Relaxed structures from a DFT study of Ca on Al's site next to Ge on Al's site in AlN (P63mc)

They can include metastable forms and reference structures, such as a clean host or a free molecule. Learned potentials proposed many of the starting structures, and made any amorphous part.

A periodic cell (Al148CaGeN150, charge +1, net moment 1 μB), relaxed in HSE06:
300
Lattice="15.5237 0 0 -7.7618 13.4439 0 0 0 14.9044" pbc="T T T"
Al 0.005 1.802 -0.001
Al 9.298 1.848 0.003
Al 12.441 1.805 0.004
Al 4.646 4.499 0.003
Al 10.877 4.494 0.005
Al -3.117 7.14 0.003
Al 3.114 7.148 0.004
Al -1.596 9.728 0.033
Al 1.608 9.807 0.007
Al 4.667 9.831 0
Al 7.762 9.855 -0.001
Al -6.241 12.554 0.001
Al -3.245 12.582 0.03
Al 6.246 12.565 0.01
N 0 1.794 1.895
N 3.107 1.792 1.895
N 6.209 1.798 1.9
N 9.317 1.793 1.9
N 12.418 1.79 1.895
N -1.551 4.482 1.894
N 1.551 4.483 1.895
N 4.653 4.485 1.9
N 7.763 4.481 1.893
N 10.872 4.484 1.9
N -3.104 7.171 1.897
N 0.001 7.177 1.894
N 3.105 7.169 1.9
N 6.209 7.171 1.894
N 9.315 7.17 1.895
N -4.657 9.86 1.895
N -1.554 9.86 1.903
N 1.56 9.86 1.9
N 4.657 9.862 1.894
N 7.762 9.861 1.895
N -6.211 12.549 1.896
N -3.106 12.546 1.901
N 3.112 12.546 1.881
N 6.212 12.551 1.899
N -0.009 12.541 2.122
Al 1.554 0.9 2.485
Al 4.663 0.905 2.495
Al 7.759 0.903 2.527
Al 10.864 0.92 2.499
Al 13.976 0.901 2.491
Al 0.001 3.587 2.484
Al 3.104 3.588 2.484
Al 6.208 3.591 2.487
Al 9.314 3.591 2.487
Al 12.421 3.59 2.486
Al -1.551 6.274 2.484
Al 1.553 6.273 2.485
Al 4.659 6.274 2.488
Al 7.762 6.273 2.481
Al 10.864 6.274 2.488
Al -3.114 8.958 2.499
Al 0.006 8.963 2.498
Al 3.109 8.956 2.494
Al 6.214 8.958 2.485
Al 9.312 8.96 2.484
Al -4.666 11.648 2.498
Al 1.536 11.638 2.539
Al 4.683 11.639 2.502
Al 7.766 11.649 2.491
Al -1.564 11.648 2.558
N 1.551 0.897 4.379
N 4.657 0.894 4.391
N 7.762 0.923 4.422
N 10.867 0.889 4.386
N 13.972 0.897 4.382
N -0.001 3.586 4.379
N 3.103 3.586 4.38
N 6.207 3.59 4.384
N 9.317 3.587 4.383
N 12.42 3.583 4.38
N -1.552 6.274 4.379
N 1.551 6.275 4.38
N 4.657 6.276 4.382
N 7.761 6.275 4.377
N 10.866 6.274 4.381
N -3.107 8.959 4.389
N 0 8.967 4.392
N 3.107 8.96 4.387
N 6.208 8.964 4.379
N 9.313 8.963 4.379
N -1.58 11.636 4.437
N 1.581 11.64 4.422
N -4.663 11.652 4.388
N 4.657 11.654 4.384
N 7.76 11.651 4.383
Al -0.001 12.551 4.946
Al 0.001 1.795 4.969
Al 3.102 1.795 4.968
Al 6.206 1.803 4.984
Al 9.315 1.801 4.986
Al 12.422 1.794 4.971
Al -1.551 4.481 4.968
Al 1.551 4.481 4.967
Al 4.655 4.483 4.967
Al 7.761 4.483 4.967
Al 10.868 4.483 4.968
Al -3.106 7.164 4.97
Al 0 7.167 4.969
Al 3.105 7.166 4.97
Al 6.21 7.169 4.968
Al 9.312 7.169 4.967
Al -1.558 9.849 4.997
Al -4.662 9.857 4.972
Al 1.56 9.851 4.991
Al 4.659 9.856 4.974
Al 7.761 9.857 4.969
Al -3.117 12.55 4.996
Al 3.113 12.548 5
Al -6.215 12.551 4.971
Al 6.213 12.551 4.973
N -0.002 1.794 6.864
N 3.099 1.795 6.862
N 6.206 1.796 6.879
N 9.318 1.795 6.879
N 12.421 1.794 6.865
N -1.553 4.481 6.864
N 1.55 4.481 6.863
N 4.654 4.483 6.863
N 7.761 4.483 6.862
N 10.868 4.481 6.863
N -3.106 7.166 6.864
N -0.001 7.166 6.863
N 3.104 7.169 6.865
N 6.209 7.171 6.864
N 9.312 7.169 6.863
N -4.662 9.857 6.865
N -1.555 9.853 6.89
N 1.554 9.856 6.883
N 4.658 9.859 6.867
N 7.76 9.859 6.864
N -6.215 12.55 6.865
N -3.112 12.549 6.888
N -0.001 12.546 6.865
N 3.109 12.549 6.889
N 6.209 12.549 6.867
Al 4.649 0.905 7.45
Al 3.103 3.587 7.449
Al -1.553 6.271 7.45
Al 4.657 6.273 7.449
Al 10.863 6.272 7.448
Al -3.114 8.955 7.45
Al -4.668 11.648 7.45
Al 7.76 11.65 7.45
Al 1.55 0.899 7.45
Al 7.76 0.893 7.451
Al 10.871 0.903 7.456
Al 13.972 0.898 7.451
Al -0.001 3.586 7.45
Al 6.208 3.592 7.45
Al 9.313 3.591 7.45
Al 12.419 3.587 7.45
Al 1.552 6.272 7.45
Al 7.76 6.274 7.45
Al 0.002 8.953 7.452
Al 3.109 8.958 7.454
Al 6.21 8.96 7.452
Al 9.31 8.959 7.45
Al 4.663 11.648 7.457
Al -1.55 11.654 7.455
Al 1.546 11.653 7.456
N 1.549 0.898 9.347
N 4.647 0.905 9.34
N 10.873 0.901 9.348
N 13.972 0.897 9.349
N -0.001 3.586 9.348
N 3.102 3.587 9.346
N 6.208 3.592 9.343
N 9.312 3.591 9.344
N 12.419 3.586 9.348
N -1.553 6.272 9.348
N 1.552 6.272 9.348
N 4.657 6.274 9.345
N 7.76 6.274 9.348
N 10.862 6.272 9.344
N -3.118 8.953 9.342
N 0.002 8.951 9.343
N 3.11 8.959 9.348
N 6.209 8.961 9.35
N 9.309 8.959 9.347
N -4.672 11.645 9.342
N 7.758 11.649 9.346
N 7.76 0.892 9.361
N 4.663 11.647 9.351
N -1.553 11.652 9.374
N 1.546 11.653 9.367
Al 0 1.795 9.933
Al 3.098 1.798 9.933
Al 6.199 1.801 9.918
Al 9.319 1.801 9.917
Al 12.423 1.797 9.932
Al -1.553 4.481 9.933
Al 1.552 4.481 9.932
Al 4.655 4.483 9.93
Al 7.76 4.483 9.934
Al 10.865 4.482 9.93
Al -3.11 7.161 9.927
Al 0 7.162 9.933
Al 3.106 7.165 9.931
Al 6.208 7.167 9.932
Al 9.311 7.167 9.931
Al -1.558 9.834 9.898
Al 1.553 9.846 9.92
Al -4.666 9.854 9.927
Al 4.659 9.854 9.933
Al 7.76 9.857 9.931
Al -6.218 12.55 9.927
Al 6.213 12.55 9.929
Al -3.13 12.558 9.898
Al 3.114 12.553 9.911
Al 0 12.553 9.955
N -0.001 1.795 11.832
N 3.098 1.797 11.833
N 6.187 1.806 11.805
N 9.333 1.803 11.808
N 12.423 1.795 11.836
N -1.552 4.481 11.832
N 1.55 4.482 11.831
N 4.651 4.485 11.826
N 7.761 4.479 11.833
N 10.87 4.482 11.826
N -3.109 7.158 11.825
N -0.001 7.165 11.835
N 3.105 7.165 11.827
N 6.208 7.169 11.831
N 9.313 7.168 11.83
N -1.562 9.82 11.792
N 1.553 9.838 11.813
N -4.662 9.857 11.828
N 4.657 9.86 11.837
N 7.76 9.859 11.83
N -6.222 12.552 11.825
N -3.144 12.56 11.791
N 3.125 12.558 11.805
N 6.213 12.551 11.83
N -0.011 12.54 11.915
Al -1.619 11.615 12.264
Al 1.549 0.899 12.414
Al 4.652 0.904 12.402
Al 10.868 0.9 12.378
Al 13.976 0.9 12.414
Al 7.758 0.965 12.402
Al 0.001 3.587 12.415
Al 3.103 3.59 12.415
Al 6.201 3.594 12.417
Al 9.318 3.593 12.416
Al 12.419 3.59 12.413
Al -1.554 6.271 12.413
Al 1.555 6.271 12.414
Al 4.657 6.272 12.416
Al 7.76 6.272 12.416
Al 10.862 6.269 12.413
Al -3.12 8.943 12.397
Al 3.109 8.949 12.414
Al -0.001 8.957 12.399
Al 6.212 8.958 12.414
Al 9.308 8.957 12.414
Al -4.681 11.65 12.397
Al 1.606 11.623 12.37
Al 7.76 11.649 12.41
Al 4.668 11.653 12.384
N 7.758 1.146 14.238
N -1.938 11.431 14.166
N 1.793 11.532 14.236
N 1.552 0.897 14.316
N 4.663 0.894 14.313
N 10.871 0.87 14.316
N 13.976 0.899 14.317
N 0 3.587 14.314
N 3.101 3.59 14.315
N 6.185 3.635 14.313
N 9.343 3.623 14.314
N 12.42 3.583 14.316
N -1.551 6.277 14.316
N 1.553 6.274 14.315
N 4.659 6.277 14.313
N 7.762 6.28 14.314
N 10.864 6.274 14.312
N -3.141 8.923 14.302
N 3.136 8.92 14.314
N 0.005 8.984 14.313
N 6.214 8.964 14.313
N 9.305 8.957 14.313
N -4.713 11.639 14.301
N 7.755 11.647 14.311
N 4.696 11.663 14.317
Ca -0.112 12.498 14.8
Al 3.101 1.806 14.902
Al 6.205 1.858 14.902
Al -1.548 4.482 14.902
Al 1.55 4.482 14.902
Al 7.762 4.488 14.895
Al 0.007 7.163 14.901
Al 6.211 7.167 14.9
Al 9.311 7.167 14.901
Al -4.678 9.847 14.903
Ge 3.15 12.53 14.903

A periodic cell (Al148CaGeN150), relaxed in HSE06:
300
Lattice="15.5237 0 0 -7.7618 13.4439 0 0 0 14.9044" pbc="T T T"
Al 0.006 1.802 0
Al 12.439 1.804 0.005
Al 9.295 1.86 -0.001
Al -1.548 4.482 -0.001
Al 1.548 4.481 0
Al 4.642 4.497 0.004
Al 10.879 4.499 0.007
Al -3.114 7.149 0.005
Al 3.111 7.146 0.005
Al 1.599 9.802 -0.001
Al 4.666 9.829 0
Al 7.766 9.857 -0.001
Al -6.232 12.553 0.004
Al 6.251 12.566 0.013
N -0.003 1.795 1.898
N 3.103 1.793 1.897
N 6.209 1.798 1.899
N 9.317 1.795 1.899
N 12.417 1.789 1.897
N -1.552 4.48 1.897
N 1.549 4.482 1.898
N 4.651 4.486 1.902
N 7.762 4.481 1.895
N 10.871 4.483 1.904
N -3.106 7.163 1.903
N 0 7.173 1.896
N 3.104 7.167 1.902
N 6.208 7.171 1.896
N 9.314 7.169 1.897
N -4.66 9.858 1.896
N -1.558 9.857 1.9
N 1.56 9.861 1.898
N 4.657 9.862 1.895
N 7.76 9.861 1.898
N -3.112 12.545 1.898
N 3.113 12.544 1.88
N -6.219 12.551 1.902
N 6.211 12.551 1.903
N 0 12.547 2.181
Al 1.553 0.899 2.485
Al 4.66 0.893 2.48
Al 7.756 0.91 2.54
Al 10.861 0.918 2.498
Al 13.975 0.901 2.492
Al 0 3.587 2.486
Al 3.103 3.585 2.484
Al 6.206 3.587 2.484
Al 9.314 3.591 2.487
Al 12.421 3.59 2.488
Al -1.552 6.275 2.484
Al 1.55 6.274 2.485
Al 4.657 6.273 2.489
Al 7.762 6.273 2.481
Al 10.865 6.275 2.489
Al -3.108 8.96 2.485
Al -0.006 8.968 2.483
Al 3.106 8.956 2.492
Al 6.214 8.959 2.485
Al 9.315 8.962 2.482
Al -1.571 11.644 2.539
Al 4.683 11.639 2.503
Al 7.766 11.649 2.492
Al -4.661 11.651 2.484
Al 1.54 11.633 2.552
N 1.549 0.898 4.381
N 4.657 0.896 4.385
N 7.762 0.934 4.432
N 10.866 0.889 4.386
N 13.971 0.897 4.384
N -0.001 3.585 4.382
N 3.102 3.587 4.381
N 6.206 3.592 4.383
N 9.318 3.589 4.384
N 12.42 3.583 4.382
N -1.552 6.272 4.381
N 1.552 6.274 4.381
N 4.657 6.276 4.384
N 7.761 6.275 4.379
N 10.864 6.274 4.384
N -3.109 8.957 4.383
N 0.002 8.966 4.386
N 3.109 8.958 4.386
N 6.208 8.964 4.381
N 9.311 8.962 4.379
N -1.585 11.633 4.431
N 1.591 11.635 4.431
N -4.667 11.651 4.383
N 4.659 11.654 4.386
N 7.758 11.651 4.385
Al -0.003 12.55 4.922
Al 0.002 1.795 4.97
Al 3.104 1.794 4.965
Al 6.201 1.804 4.984
Al 9.316 1.803 4.989
Al 12.421 1.794 4.972
Al -1.552 4.482 4.969
Al 1.551 4.482 4.968
Al 4.654 4.483 4.967
Al 7.76 4.483 4.967
Al 10.868 4.484 4.969
Al -3.106 7.168 4.967
Al -0.001 7.17 4.966
Al 3.105 7.166 4.97
Al 6.21 7.17 4.968
Al 9.312 7.171 4.967
Al -1.56 9.849 4.985
Al 1.558 9.847 4.991
Al -4.66 9.858 4.966
Al 4.658 9.855 4.974
Al 7.762 9.857 4.969
Al -6.212 12.549 4.968
Al -3.118 12.548 4.984
Al 3.115 12.547 5.004
Al 6.214 12.55 4.975
N 0.001 12.547 6.849
N -0.001 1.794 6.866
N 3.099 1.796 6.86
N 6.204 1.798 6.878
N 9.32 1.797 6.881
N 12.422 1.794 6.865
N -1.552 4.481 6.865
N 1.551 4.482 6.865
N 4.654 4.483 6.863
N 7.761 4.484 6.862
N 10.868 4.482 6.865
N -3.106 7.167 6.863
N 0 7.166 6.862
N 3.104 7.169 6.866
N 6.209 7.171 6.865
N 9.313 7.17 6.864
N -4.661 9.857 6.861
N -1.554 9.851 6.879
N 1.554 9.853 6.882
N 4.659 9.859 6.867
N 7.761 9.858 6.866
N -6.214 12.55 6.864
N 6.21 12.549 6.868
N -3.113 12.55 6.877
N 3.112 12.55 6.891
Al 4.649 0.901 7.45
Al 7.759 0.889 7.446
Al 10.866 6.275 7.45
Al -4.663 11.649 7.45
Al -1.549 11.655 7.444
Al 1.552 0.898 7.451
Al 10.872 0.903 7.458
Al 13.973 0.898 7.453
Al 0 3.586 7.452
Al 3.103 3.586 7.45
Al 6.208 3.591 7.451
Al 9.313 3.592 7.452
Al 12.419 3.588 7.452
Al -1.553 6.274 7.451
Al 1.551 6.273 7.451
Al 4.657 6.273 7.451
Al 7.762 6.274 7.452
Al -3.111 8.959 7.45
Al -0.002 8.955 7.452
Al 3.108 8.959 7.455
Al 6.211 8.961 7.454
Al 9.314 8.962 7.452
Al 4.664 11.648 7.459
Al 1.542 11.654 7.452
Al 7.763 11.651 7.452
N 1.55 0.897 9.347
N 4.647 0.902 9.337
N 10.875 0.903 9.347
N -0.001 3.586 9.35
N 3.102 3.587 9.347
N 6.209 3.594 9.343
N 9.313 3.594 9.344
N 12.42 3.587 9.349
N -1.553 6.273 9.347
N 1.551 6.273 9.348
N 4.657 6.275 9.347
N 7.761 6.275 9.349
N 10.865 6.274 9.345
N -3.114 8.958 9.341
N 0 8.954 9.341
N 3.111 8.959 9.348
N 9.312 8.961 9.349
N -4.666 11.647 9.341
N 7.762 11.65 9.347
N 7.76 0.892 9.354
N 13.973 0.898 9.351
N 6.211 8.961 9.351
N 4.665 11.647 9.352
N -1.551 11.654 9.351
N 1.547 11.654 9.36
Al 0.002 1.795 9.935
Al 3.102 1.795 9.936
Al 6.199 1.798 9.917
Al 9.316 1.8 9.916
Al 12.424 1.798 9.935
Al -1.552 4.484 9.935
Al 1.553 4.482 9.935
Al 4.655 4.482 9.933
Al 7.76 4.483 9.936
Al 10.866 4.485 9.933
Al -3.107 7.169 9.933
Al -0.001 7.167 9.937
Al 3.105 7.166 9.934
Al 6.209 7.168 9.935
Al 9.314 7.17 9.935
Al -1.556 9.85 9.916
Al 1.55 9.848 9.919
Al -4.658 9.859 9.935
Al 4.659 9.854 9.935
Al 7.764 9.858 9.935
Al -6.21 12.549 9.933
Al 6.216 12.549 9.931
Al -3.116 12.553 9.915
Al 3.111 12.552 9.91
Al -0.007 12.549 9.965
N 0 1.795 11.833
N 3.098 1.797 11.833
N 6.186 1.809 11.799
N 9.336 1.808 11.803
N 12.424 1.796 11.838
N -1.552 4.481 11.833
N 1.551 4.482 11.833
N 4.651 4.486 11.827
N 7.761 4.481 11.835
N 10.871 4.485 11.828
N -3.107 7.163 11.827
N 0 7.166 11.835
N 3.105 7.164 11.829
N 6.209 7.17 11.834
N 9.314 7.169 11.833
N -1.557 9.829 11.797
N 1.555 9.836 11.809
N -4.659 9.859 11.833
N 4.659 9.859 11.839
N 7.762 9.859 11.833
N -6.218 12.551 11.827
N -3.134 12.561 11.796
N 3.13 12.559 11.801
N 6.217 12.551 11.831
N -0.002 12.546 11.897
Al 1.552 0.897 12.418
Al 4.655 0.896 12.41
Al 10.866 0.899 12.376
Al 13.977 0.899 12.416
Al 7.756 0.958 12.398
Al 0.001 3.587 12.417
Al 3.104 3.587 12.419
Al 6.201 3.59 12.42
Al 9.319 3.592 12.418
Al 12.419 3.592 12.416
Al -1.555 6.275 12.418
Al 1.552 6.273 12.419
Al 4.656 6.272 12.419
Al 7.762 6.273 12.42
Al 10.867 6.274 12.418
Al -3.109 8.954 12.42
Al -0.006 8.964 12.408
Al 3.106 8.951 12.417
Al 6.215 8.959 12.417
Al 9.315 8.961 12.42
Al -1.617 11.617 12.394
Al 1.598 11.627 12.364
Al -4.665 11.654 12.419
Al 4.669 11.653 12.385
Al 7.767 11.651 12.416
N 7.759 1.187 14.221
N -1.827 11.496 14.212
N 1.827 11.511 14.218
N 1.546 0.9 14.318
N 4.656 0.894 14.315
N 10.87 0.869 14.316
N 13.974 0.9 14.319
N -0.002 3.587 14.316
N 3.098 3.588 14.319
N 6.18 3.641 14.315
N 9.348 3.633 14.315
N 12.42 3.581 14.318
N -1.552 6.27 14.318
N 1.549 6.272 14.319
N 4.657 6.277 14.316
N 7.762 6.281 14.317
N 10.865 6.271 14.316
N -3.142 8.905 14.315
N 3.138 8.914 14.316
N 0.002 8.977 14.316
N 6.215 8.964 14.316
N 9.305 8.957 14.317
N -4.729 11.647 14.314
N 7.753 11.649 14.315
N 4.708 11.662 14.318
Al 3.106 1.792 14.901
Al 6.197 1.852 14.893
Al 7.76 4.487 14.895
Al -0.002 7.174 14.901
Al 6.21 7.166 14.901
Al 9.315 7.169 14.902
Al -1.612 9.823 14.894
Al -4.664 9.855 14.895
Al -3.17 12.523 14.891
Ca -0.031 12.542 14.85
Ge 3.159 12.524 14.898

A periodic cell (Al148CaGeN150, charge -2), relaxed in HSE06:
300
Lattice="15.5237 0 0 -7.7618 13.4439 0 0 0 14.9044" pbc="T T T"
Al 3.093 1.79 0.002
Al 6.212 1.791 0.004
Al -1.536 4.494 0.005
Al 1.556 4.48 0.003
Al 4.653 4.479 0.006
Al 7.751 4.493 0.01
Al -3.102 7.171 0.003
Al -0.002 7.156 0.01
Al 3.111 7.182 0
Al 6.221 7.153 0.009
Al 9.316 7.17 0.001
Al -4.657 9.864 -0.001
Al -1.552 9.86 -0.001
Al -6.206 12.544 0.001
Ge 6.304 12.537 0.043
Al -3.121 12.552 0.008
N -0.021 1.78 1.9
N 3.093 1.789 1.902
N 6.208 1.793 1.905
N 9.321 1.795 1.907
N 12.432 1.784 1.898
N -1.548 4.483 1.906
N 1.553 4.479 1.9
N 4.655 4.481 1.904
N 7.756 4.485 1.909
N 10.867 4.482 1.898
N -3.103 7.17 1.902
N 0 7.165 1.908
N 3.106 7.173 1.899
N 6.209 7.175 1.91
N 9.312 7.172 1.899
N -4.658 9.861 1.901
N -1.554 9.859 1.903
N 1.547 9.856 1.908
N 4.66 9.881 1.904
N 7.761 9.878 1.894
N -6.224 12.54 1.906
N -0.009 12.547 1.906
N -3.114 12.551 1.905
N 3.102 12.54 2.214
Al 1.531 0.887 2.491
Al 4.652 0.897 2.486
Al 7.771 0.893 2.485
Al -0.001 3.575 2.487
Al 3.101 3.582 2.486
Al 6.208 3.584 2.488
Al 9.315 3.584 2.486
Al 12.421 3.577 2.486
Al -1.553 6.272 2.491
Al 1.555 6.273 2.485
Al 4.657 6.278 2.486
Al 7.762 6.278 2.49
Al 10.866 6.273 2.483
Al -3.106 8.964 2.485
Al 0 8.961 2.49
Al 3.108 8.973 2.486
Al 6.21 8.983 2.494
Al 9.307 8.969 2.484
Al 1.536 11.648 2.548
Al -4.666 11.654 2.492
Al -1.558 11.654 2.487
Al 10.88 0.901 2.554
Al 13.959 0.894 2.6
Al 7.761 11.651 2.601
Al 4.628 11.627 2.704
N 6.191 12.533 2.811
N 1.555 0.899 4.393
N 4.658 0.9 4.384
N 7.758 0.898 4.391
N 0.016 3.609 4.384
N 3.108 3.587 4.384
N 6.207 3.587 4.386
N 9.307 3.596 4.387
N 12.408 3.615 4.386
N -1.554 6.278 4.387
N 1.552 6.273 4.382
N 4.656 6.269 4.385
N 7.763 6.272 4.387
N 10.868 6.277 4.381
N 3.091 8.939 4.391
N 9.327 8.939 4.382
N -3.105 8.961 4.384
N -0.007 8.955 4.39
N 6.212 8.955 4.398
N 1.488 11.631 4.443
N -4.631 11.652 4.387
N -1.562 11.65 4.387
N 10.863 0.94 4.452
N 13.969 1.037 4.515
N 7.888 11.58 4.512
N 4.56 11.563 4.597
Al 6.215 12.546 4.775
Al 0.017 1.827 5.006
Al 3.106 1.795 4.969
Al 6.208 1.795 4.97
Al 9.304 1.807 4.989
Al 12.406 1.838 5.028
Al -1.551 4.482 4.965
Al 1.559 4.489 4.971
Al 4.657 4.48 4.972
Al 7.758 4.484 4.971
Al 10.861 4.491 4.968
Al -3.106 7.171 4.969
Al -0.001 7.167 4.97
Al 3.1 7.16 4.97
Al 6.21 7.165 4.969
Al 9.319 7.162 4.97
Al 1.546 9.849 4.988
Al 4.641 9.807 5.039
Al 7.783 9.827 5.009
Al -4.659 9.859 4.967
Al -1.554 9.859 4.969
Al -6.171 12.547 5.008
Al -0.024 12.549 4.992
Al -3.099 12.55 4.971
Al 3.058 12.551 4.973
N 6.219 12.552 6.817
N 0.032 1.816 6.892
N 3.118 1.801 6.865
N 6.205 1.798 6.866
N 9.295 1.807 6.882
N 12.398 1.819 6.913
N -1.55 4.488 6.864
N 1.559 4.488 6.869
N 4.658 4.48 6.869
N 7.758 4.483 6.868
N 10.861 4.491 6.866
N -3.105 7.171 6.869
N 0.001 7.168 6.869
N 3.102 7.157 6.867
N 6.211 7.152 6.865
N 9.318 7.163 6.869
N 1.548 9.849 6.884
N 4.656 9.812 6.92
N 7.768 9.824 6.895
N -4.653 9.857 6.866
N -1.554 9.859 6.868
N -6.176 12.563 6.895
N -3.099 12.552 6.869
N -0.016 12.553 6.887
N 3.07 12.564 6.886
Al 13.978 0.891 7.388
Al 4.659 11.66 7.372
Al 7.758 11.655 7.389
Al 1.568 0.906 7.458
Al 4.659 0.898 7.456
Al 7.753 0.901 7.458
Al 10.851 0.899 7.457
Al 0.004 3.598 7.458
Al 3.107 3.587 7.457
Al 6.209 3.586 7.456
Al 9.312 3.594 7.457
Al 12.417 3.604 7.46
Al -1.552 6.275 7.454
Al 1.553 6.273 7.459
Al 4.657 6.271 7.457
Al 7.764 6.271 7.456
Al 10.868 6.275 7.459
Al 3.095 8.945 7.466
Al 6.216 8.941 7.464
Al -3.104 8.963 7.456
Al -0.005 8.96 7.457
Al 9.324 8.955 7.461
Al -4.646 11.649 7.46
Al -1.557 11.65 7.461
Al 1.546 11.653 7.459
N 1.569 0.905 9.343
N 7.752 0.902 9.346
N 13.982 0.912 9.297
N 0.003 3.604 9.348
N 9.314 3.596 9.349
N 12.419 3.612 9.344
N 3.091 8.945 9.346
N 6.219 8.943 9.343
N -0.009 8.959 9.35
N -4.641 11.644 9.349
N 7.779 11.643 9.302
N 4.651 11.651 9.309
N 4.659 0.898 9.354
N 10.854 0.899 9.351
N 3.107 3.588 9.355
N 6.209 3.586 9.354
N -1.552 6.28 9.351
N 1.553 6.274 9.356
N 4.657 6.271 9.354
N 7.765 6.272 9.352
N 10.869 6.277 9.356
N -3.101 8.961 9.354
N 9.331 8.954 9.352
N -1.557 11.647 9.353
N 1.546 11.648 9.359
Al 6.221 12.554 9.845
Al 0.006 1.798 9.899
Al 3.109 1.794 9.943
Al 6.209 1.794 9.946
Al 9.306 1.799 9.927
Al 12.424 1.802 9.88
Al -1.55 4.487 9.94
Al 1.554 4.484 9.944
Al 4.658 4.482 9.944
Al 7.763 4.482 9.943
Al 10.867 4.484 9.946
Al -3.103 7.171 9.943
Al 0 7.171 9.942
Al 3.105 7.168 9.948
Al 6.212 7.166 9.944
Al 9.316 7.169 9.944
Al 4.658 9.85 9.881
Al -4.652 9.859 9.943
Al -1.551 9.859 9.945
Al 1.55 9.852 9.93
Al 7.766 9.856 9.902
Al -6.203 12.549 9.899
Al -3.103 12.548 9.944
Al 3.109 12.547 9.935
Al -0.005 12.552 9.931
N 6.247 12.568 11.72
N 0.024 1.808 11.787
N 3.111 1.797 11.838
N 6.206 1.796 11.841
N 9.29 1.81 11.806
N 12.427 1.819 11.754
N -1.545 4.488 11.832
N 1.557 4.485 11.84
N 4.658 4.481 11.84
N 7.758 4.485 11.835
N 10.866 4.485 11.841
N -3.102 7.172 11.84
N 0.001 7.167 11.836
N 3.107 7.165 11.843
N 6.212 7.159 11.835
N 9.316 7.168 11.84
N 1.552 9.836 11.811
N 4.662 9.82 11.76
N 7.764 9.844 11.792
N -4.654 9.86 11.838
N -1.55 9.86 11.842
N -6.188 12.558 11.787
N -3.105 12.551 11.837
N -0.019 12.56 11.812
N 3.112 12.55 11.857
Al 13.973 0.911 12.32
Al 4.728 11.626 12.309
Al 7.775 11.651 12.334
Al 1.548 0.894 12.402
Al 4.657 0.897 12.428
Al 7.767 0.897 12.422
Al 10.875 0.951 12.386
Al 0.001 3.579 12.419
Al 3.105 3.585 12.425
Al 6.211 3.586 12.427
Al 9.312 3.586 12.43
Al 12.426 3.581 12.418
Al -1.549 6.273 12.427
Al 1.554 6.276 12.428
Al 4.661 6.274 12.428
Al 7.763 6.273 12.427
Al 10.868 6.274 12.429
Al -3.103 8.965 12.43
Al 0.005 8.96 12.43
Al 3.116 8.973 12.409
Al 6.213 8.964 12.406
Al 9.31 8.968 12.418
Al 1.521 11.632 12.408
Al -4.663 11.658 12.42
Al -1.553 11.656 12.431
N 4.972 11.474 14.105
N 13.968 0.98 14.172
N 10.874 1.179 14.212
N 1.335 11.525 14.235
N 7.884 11.606 14.187
N 1.548 0.895 14.309
N 4.652 0.902 14.326
N 7.764 0.9 14.324
N 0.012 3.59 14.32
N 3.106 3.584 14.323
N 6.204 3.587 14.326
N 9.288 3.636 14.323
N 12.445 3.646 14.315
N -1.549 6.278 14.323
N 1.559 6.274 14.326
N 4.659 6.269 14.326
N 7.765 6.27 14.323
N 10.869 6.282 14.324
N -0.024 8.918 14.324
N 6.255 8.904 14.309
N -3.107 8.961 14.324
N 3.121 8.977 14.318
N 9.327 8.954 14.316
N -4.652 11.655 14.319
N -1.602 11.652 14.324
Al -0.02 1.781 14.895
Al 9.322 1.839 14.897
Al 12.437 1.847 14.879
Al 10.869 4.486 14.9
Al 1.518 9.838 14.899
Al 4.73 9.835 14.889
Al 7.775 9.863 14.887
Al -0.033 12.528 14.9
Ca 3.197 12.529 14.879
